Calculated properties

When SrPt4Ga2 [P42/mnm] is calculated with PBEsol, the lowest Γ-point phonon frequency excluding acoustic modes (imaginary reported as negative) is 75.25 cm^-1. When TaPd3 [Pmmn] is calculated with PET-OMat-S (machine-learned potential), the lowest Γ-point phonon frequency excluding acoustic modes (imaginary reported as negative) is 94.51 cm^-1. When NiSnSb [Pmn21] is calculated with PBEsol, the lowest Γ-point phonon frequency excluding acoustic modes (imaginary reported as negative) is 80.49 cm^-1. When Hf2ZrTiN4 [P3m1] is calculated with PET-OMAD-S (machine-learned potential), the lowest Γ-point phonon frequency excluding acoustic modes (imaginary reported as negative) is 94.59 cm^-1. We ran PBEsol on Ag7Cu3 [P4/mmm] and found that its lowest Γ-point phonon frequency excluding acoustic modes (imaginary reported as negative) is 43.15 cm^-1. We ran PBEsol on NbMo2 [I4/mmm] and found that its lowest Γ-point phonon frequency excluding acoustic modes (imaginary reported as negative) is 195.7 cm^-1. When HfTa3Si2 [Fmm2] is calculated with PET-OMAD-S (machine-learned potential), the lowest Γ-point phonon frequency excluding acoustic modes (imaginary reported as negative) is 95.04 cm^-1. When Ca2AgIn [Pmma] is calculated with PBEsol, the lowest Γ-point phonon frequency excluding acoustic modes (imaginary reported as negative) is 26.32 cm^-1.